Computed values

Task: estimate the DFT-PBEsol result for 4H-germanium (under biaxial strain of +2% in the (0001) plane, other dimensions fixed) (remark: doubtful).
Answer: energy difference ΔE with respect to the unstrained lattice 9.158 meV atom⁻¹